First-principles data

compound & space group & observed & method & result \\
\hline
rock-salt rubidium iodide & - & C44 2.8 GPa (rock-salt) & vdW-DF2 & c$_{33}$ 29.5 GPa; c$_{44}$ 2.8 GPa; c$_{66}$ 2.8 GPa \\
hcp Co & P63/mmc & shear modulus 77 GPa (polycrystal, 298 K), Young's modulus 209 GPa (298 K), Poisson's ratio 0.3, C11 307 GPa (hexagonal, single crystal, 298 K, adiabatic), C12 165 GPa (hcp), C13 102.7 GPa & revPBE & modulus of elasticity in shear (isotropic) 98.1 GPa; polycrystalline Young's modulus E 253 GPa; orientation-averaged Poisson's ratio 0.289; c$_{11}$ 338 GPa; c$_{12}$ 160 GPa; c$_{13}$ 105 GPa \\